aqueous oxidation of the Si-Si bond of SiF-Si across the dimer of a nine-atom cage cut from Si(100) and capped with H (a cluster model of silicon) by HO2⁻, microsolvated by 3 additional H2O, c(etchant) = 1 mol/L, oxidation in multiple steps
functional: r²SCAN-D4/SMD//B3LYP-D4
remark: this method missed its lab check
Gibbs energy of the product complex relative to the separated reactants (25 °C): -523.5 kJ/mol

rupture of the Hf–N bond of Hf(OH)$_{3}$-NH$_{2}$ (a molecular model of the oxidised surface of hafnium nitride) by the HF$_{2}$⁻ anion in water, 3 additional explicit H₂O, etchant at 1 mol L⁻¹, path starting with binding of the new group at the metal center
functional: LC-ωPBE-D3(BJ)/SMD//B3LYP-D4
remark: this method missed its lab check; includes the metal's uptake of water; the metal may hold too few waters
Gibbs energy of the product complex relative to the separated reactants (25 °C): -180.4 kJ/mol

aqueous-phase Si–H scission of SiH$_{3}$-H by the OH⁻ ion, 3 additional explicit H₂O, etchant at 1 mol L⁻¹, associative reaction path
functional: LC-ωPBE-D3(BJ)/SMD//B3LYP-D4
remark: this method missed its lab check
Gibbs energy of the product complex relative to the separated reactants (25 °C): -63.1 kJ/mol

the aqueous cleavage of the Si-N bond of Si(OH)3-N(SiH3)2 (a cluster model of silicon nitride) by F⁻ with NH4⁺, 3 further explicit waters, etchant at 1 mol/L, its parts already together, associative path
functional: PBE0-D3(BJ)/SMD//B3LYP-D4
remark: this method missed its lab check
Gibbs energy of the product complex relative to the separated reactants (25 °C): -3.1 kJ/mol

breaking of the Si-N bond of the SiN_x model cluster Si(NH$_{2}$)$_{3}$-NH$_{2}$ by the HF/H$_{3}$O⁺ pair in water, reactants plus 3 explicit H2O, preformed etchant complex conc. 1 M, associative mechanism
functional: PBE0-D3(BJ)/SMD//B3LYP-D4
remark: this method missed its lab check
Gibbs energy of the product complex relative to the separated reactants (25 °C): -203.2 kJ/mol

the aqueous cleavage of the Si-N bond of Si(NH2)3-NH2 (a cluster model of silicon nitride) by F⁻, 3 further explicit waters, etchant at 1 mol/L, associative path
functional: ωB97M-V/SMD//B3LYP-D4
remark: this method missed its lab check
Gibbs energy of the product complex relative to the separated reactants (25 °C): 0.6 kJ/mol

the aqueous cleavage of the Ge-N bond of Ge(OH)3-NHGe(OH)3 (a cluster model of the oxidised surface of a nitride of Ge) by water, 3 further explicit waters, in pure water, associative path
functional: LC-ωPBE-D3(BJ)/SMD//B3LYP-D4
remark: this method missed its lab check
Gibbs energy of the product complex relative to the separated reactants (25 °C): -1.6 kJ/mol

Si–Si bond scission by HF$_{2}$⁻ in water for the silicon model cluster SiH$_{2}$(OH)–SiH(SiH$_{3}$)$_{2}$, 3 additional explicit H₂O, etchant at 1 mol L⁻¹, associative reaction path
functional: ωB97M-V/SMD//B3LYP-D4
remark: this method missed its lab check
Gibbs energy of the product complex relative to the separated reactants (25 °C): -104.0 kJ/mol

silicon nitride Si-N scission by OH⁻ with N(CH$_{3}$)$_{4}$⁺ (aqueous, cluster model Si(OH)$_{3}$-NH$_{2}$), reactants plus 3 explicit H2O, preformed etchant complex conc. 1 M, associative mechanism
functional: ωB97M-V/C-PCM//B3LYP-D4
remark: this method missed its lab check
Gibbs energy of the product complex relative to the separated reactants (25 °C): -64.6 kJ/mol

the aqueous cleavage of the Si-Si bond of SiF3-Si(SiH3)3 (a cluster model of silicon) by water, 3 further explicit waters, in pure water, associative path
functional: ωB97M-V/SMD//B3LYP-D4
remark: this method missed its lab check
Gibbs energy of the product complex relative to the separated reactants (25 °C): -82.8 kJ/mol

aqueous cleavage of the Si-Si bond of SiH3-SiH3 (a cluster model of silicon) by F⁻ with NH4⁺, reactants plus 3 explicit H2O, preformed etchant complex conc. 1 M, associative mechanism
functional: LC-ωPBE-D3(BJ)/SMD//B3LYP-D4
remark: this method missed its lab check
Gibbs energy of the product complex relative to the separated reactants (25 °C): -27.1 kJ/mol

reaction of H$_{3}$O⁺(aq) with the SiCN model cluster Si(NH$_{2}$)$_{3}$-N(CH$_{3}$)$_{2}$ that hydrolyzes the Si–N bond, 3 additional explicit H₂O, etchant at 1 mol L⁻¹, associative reaction path
functional: r²SCAN-D4/SMD//B3LYP-D4
remark: this method missed its lab check
Gibbs energy of the product complex relative to the separated reactants (25 °C): -159.0 kJ/mol

aqueous cleavage of the In-O bond of In(OH)2(H2O)-OGa(OH)2(H2O) (a cluster model of an oxide of In, Ga, Zn or Sn, such as IGZO or ITO) by H3PO4, 3 additional explicit H₂O, etchant at 1 mol L⁻¹, path starting with binding of the new group at the metal center
functional: LC-ωPBE-D3(BJ)/SMD//B3LYP-D4
remark: this method missed its lab check; includes the metal's uptake of water; the metal may hold too few waters; forms with a further bridge, which can be much lower, were left out
Gibbs energy of the product complex relative to the separated reactants (25 °C): -54.9 kJ/mol

the aqueous cleavage of the Si-N bond of Si(OSiH3)(NH2)2-NHSiH3 (a cluster model of silicon oxynitride) by water, 3 further explicit waters, in pure water, associative path
functional: PBE0-D3(BJ)/SMD//B3LYP-D4
remark: this method missed its lab check
Gibbs energy of the product complex relative to the separated reactants (25 °C): -33.9 kJ/mol

aqueous cleavage of the Si-O bond of Si(OH)2-O in the ring Si(OH)2O(SiH2O) (a cluster model of strained SiO2) by acid hydrolysis with H3O⁺, 3 additional explicit H₂O, etchant at 1 mol L⁻¹, associative reaction path
functional: DLPNO-CCSD(T)/CBS//B3LYP-D4 plus ωB97M-V/SMD solvation
remark: this method missed its lab check; probably too high, as the hydronium must stay beside the bond
Gibbs energy of the product complex relative to the separated reactants (25 °C): -60.4 kJ/mol

the aqueous cleavage of the Zr-O bond of Zr(OH)3-OSi(OH)3 (a cluster model of a silicate of Zr) by F⁻, 3 further explicit waters, etchant at 1 mol/L, a path on which the metal first binds the new group
functional: LC-ωPBE-D3(BJ)/SMD//B3LYP-D4
remark: this method missed its lab check; includes the metal's uptake of water; the metal may hold too few waters; forms with a further bridge, which can be much lower, were left out
Gibbs energy of the product complex relative to the separated reactants (25 °C): -11.5 kJ/mol